First-principles data

rhombohedral BaBi2SnS6 (R3, no. 146) by r2SCAN+rVV10 → field gradient Vzz (Ba) 8.60 ×10²¹ V/m², field gradient's asymmetry (Ba) 0.00, quadrupole coupling size (Ba) 49.1 MHz, highest NQR line (Ba) 24.5 MHz, field gradient Vzz (Sn) -0.72 ×10²¹ V/m², field gradient's asymmetry (Sn) 0.00
hexagonal Ca3IrN3 (P63/m, no. 176) by DFT-r2SCAN → field gradient Vzz (Ca) 5.54 ×10²¹ V/m², field gradient's asymmetry (Ca) 0.62, quadrupole coupling size (Ca) 5.47 MHz, highest NQR line (Ca) 1.12 MHz, field gradient Vzz (N) -4.79 ×10²¹ V/m², field gradient's asymmetry (N) 0.17